Computed values

Calculations on CsTi2Cu2As4 (cesium titanium copper arsenide) (space group No. 21) with r2SCAN, from the Fermi surface yield a ⟨ħω_p⟩ of 1.43 eV.

With r2SCAN+rVV10, from the Fermi surface, we obtain for NdYSbTe3 (space group Pm) a ⟨ħω_p⟩ of 4.41 eV.

With r2SCAN+rVV10, from the Fermi surface, we obtain for K3Pd2As4 (potassium palladium arsenide) (space group No. 38) a ⟨ħω_p⟩ of 1.85 eV.

Calculations on SrCuSi (strontium copper silicide) (space group No. 187) with r2SCAN, from the Fermi surface yield a ⟨ħω_p⟩ of 4.90 eV.

With r2SCAN, from the Fermi surface, we obtain for Zr3Te (zirconium telluride) (space group No. 82) a ⟨ħω_p⟩ of 1.39 eV.

With r2SCAN+rVV10, from the Fermi surface, we obtain for Lu3Ir (space group Pnma) a ⟨ħω_p⟩ of 2.18 eV.

Calculations on SrAu2Ga5 intermetallic (space group No. 99) with r2SCAN+rVV10, from the Fermi surface yield a ⟨ħω_p⟩ of 5.61 eV.

With r2SCAN+rVV10, from the Fermi surface, we obtain for Y2Tl2N (yttrium thallium nitride) (space group No. 164) a ⟨ħω_p⟩ of 4.11 eV.

Calculations on Li5Al6F4 (lithium aluminum fluoride) (space group No. 164) with r2SCAN+rVV10, from the Fermi surface yield a ⟨ħω_p⟩ of 6.06 eV.

With r2SCAN, from the Fermi surface, we obtain for CaGa intermetallic (space group No. 63) a ⟨ħω_p⟩ of 4.16 eV.

Calculations on NaSr2Sn3 (space group Cmcm) with r2SCAN+rVV10, from the Fermi surface yield a ⟨ħω_p⟩ of 2.20 eV.

Calculations on ScOs intermetallic (space group No. 221) with r2SCAN, from the Fermi surface yield a ⟨ħω_p⟩ of 8.10 eV.

Calculations on TiRh3 (space group Pm-3m) with r2SCAN, from the Fermi surface yield a ⟨ħω_p⟩ of 6.08 eV.

With r2SCAN+rVV10, from the Fermi surface, we obtain for Y3CI4 (space group P21/m) a ⟨ħω_p⟩ of 1.65 eV.

Calculations on FeIr7 (space group P4/mmm) with r2SCAN, from the Fermi surface yield a ⟨ħω_p⟩ of 5.88 eV.

With r2SCAN, from the Fermi surface, we obtain for CaTl5O2 (space group R-3m) a ⟨ħω_p⟩ of 4.86 eV.